r2SCAN+D4 predicts that Cd5S2SeTe2 (space group Cm, No. 8) has a computed widest gap near the Fermi level of 0.446 eV and a computed gap between filled and empty levels of 0.446 eV.
PBEsol gives a (001) film of W2Mo (about 14 Å thick, with Ru for the outermost W) a mean distance to the nearest neighbour of 2.631 Å, a height between the outermost atoms of 11.92 Å and a distance from a replaced site to the nearest atom of the rest of the film of 2.523 Å.
PBE predicts that Ni2AuSn (space group Fm-3m) has a lattice constant a of 6.203 Å, a density of 12.05 g/cm³, a mean distance to the nearest neighbour of 2.686 Å and a shortest distance between two atoms of 2.686 Å.
PET-MAD-S 1.6 (machine-learned potential) gives In3AlGaAsSb4 (space group Cm, No. 8) a shear modulus (Hill average) of 24.45 GPa, a Young's modulus (Hill average) of 62.60 GPa, a highest zone-centre vibration of the computed cell of 306.3 cm⁻¹ and an energy of mixing from In3Al2AsSb4 and In3Ga2AsSb4 in the Cm structure of -6.360 meV/atom.